Simulation summary

At the r²SCAN + defect scattering theory level, the V_Cu defect in orthorhombic AlCu3 (Pmmn) (2b Cu sublattice, a axis shorter than b axis) (remark: not checked against measurements) shows an orientationally averaged specific residual resistivity (dilute limit) of 3.11 μΩ cm per at.%, a dilute-limit defect resistivity per at.% for current along a of 2.53 μΩ cm per at.%, a dilute-limit defect resistivity per at.% for current along b of 3.62 μΩ cm per at.% and a c-axis residual resistivity per atomic percent in the dilute limit of 3.18 μΩ cm per at.%.

According to B2GP-PLYP-D3(BJ)//ωB97X-D3(BJ), the gas-phase dissociation GeF4(OMe2) → GeF4 + Me2O (remark: not checked against measurements) has a BDE at 0 K of 0.47 eV.

At the r²SCAN+rVV10//rev-vdW-DF2 level, CO adsorbed on Ni(111) (A = 0.85 nm²) (remark: not checked against measurements) shows an integral adsorption energy per adsorbate at 1.2 nm⁻² (negative if bound) of -2.03 eV, an integral adsorption energy per adsorbate at 4.7 nm⁻² (negative if bound) of -2.04 eV, an integral adsorption energy per adsorbate at 7.1 nm⁻² (negative if bound) of -2.06 eV, an integral adsorption energy per adsorbate at 9.4 nm⁻² (negative if bound) of -2.07 eV, an integral adsorption energy per adsorbate at 11.8 nm⁻² (negative if bound) of -1.89 eV and an integral adsorption energy per adsorbate at 14.2 nm⁻² (negative if bound) of -1.70 eV.

At the r²SCAN with HSE06 band edges + a polaron self-interaction correction level, Y on Al's site in α-AlF3 (R-3c) (remark: such peaks were too low in GaN) shows a luminescence band maximum for radiative capture of an electron by the defect with charge +1 of 6.12 eV.

At the transition-state theory on ωB97M-V//r²SCAN+rVV10 level, the reaction O-H* + PCl3 → O-PCl2* + HCl on methylated a-SiO2 representing SiOCH, with surface densities of 2.8 nm⁻² for Si-CH3 and 1.4 nm⁻² for OH (at a gas pressure of 10 Pa, in a 1.45 nm² simulation cell) (remark: not checked against measurements; one patch of a glass that a learned potential made; the slab may have a lower form) shows an Arrhenius activation energy for product desorption into the gas phase at 250 °C of 0.19 eV and a log10 of the first-order rate constant for desorption of the gaseous product in s⁻¹ at 250 °C of 12.2.

At the r²SCAN+rVV10//rev-vdW-DF2 level, cyclo[C(CHCH)CHCHCHCH]_ads → cyclo[C(CCH)CHCHCHCH]_ads + H_ads at the molybdenum (110) surface (remark: not checked against measurements) shows a surface reaction energy ΔE, each adsorbate in its own cell of -0.46 eV.

According to PBE0-D3(BJ)//ωB97X-D3(BJ), the gas-phase reaction HN(CH3)2 + SiCl(OSiH3)3 → HCl + Si(OSiH3)3(N(CH3)2) (second reactant: a molecular model of a chloride; surface modeled: silica) (remark: not checked against measurements) has an enthalpy of the singlet transition state for step 1 of 2 relative to the separated reactants at 298 K of -1.1 kJ/mol.

According to r²SCAN, zinc-blende-type GaN alloyed with Yb at a cation fraction of 33.3% (σ = 0, single SQS configuration, Ga32Yb16N48) (remark: not checked against measurements) has an energy relative to the wurtzite phase of 67.0 meV per formula unit.

According to ωB97X-D3(BJ), gaseous POCl3⁻ (doublet, anion of: phosphoryl chloride) has an interatomic distance d(P-O) of 1.469 Å, a smallest phosphorus–chlorine internuclear separation (central atom to ligand) of 2.111 Å, a center-to-ligand d_max(P–Cl) of 2.278 Å, a smallest chlorine–phosphorus–chlorine angle of 98 deg, a widest Cl–P–Cl angle of 135 deg and a minimum Cl-P-O angle of 107 deg.

At the r²SCAN level, O vacancy near the amorphous Al2O3/amorphous InGaZn4O7 interface (0.4 Å into the a-Al2O3 from interface 2) (remark: one site in one model; shallow levels aren't counted; a nearby site is lower; a lower state of another sort isn't counted; includes a wider rearrangement of the stack; a lower structure may be missing) shows a lowest-formation-energy charge state across the whole amorphous InGaZn4O7 band gap of 2 e.

At the RPBE + defect scattering theory level, cubic LuAl2 (Fd-3m) (remark: not checked against measurements; this defect holds the excess only below a site fraction of about 1e-11 at 400 °C) shows an off-stoichiometry residual resistivity coefficient per at.% Lu excess, for Lu-rich material with V_Al vacancies at low defect concentration of 69.9 μΩ·cm.

According to r²SCAN, Fe on Mg's site in MgAl2O4 spinel (Fd-3m) has a nearest-neighbour Fe–O distance, charge state -1 of 2.04 Å and a Fe dopant offset from the lattice site at q = -1 of 0.01 Å.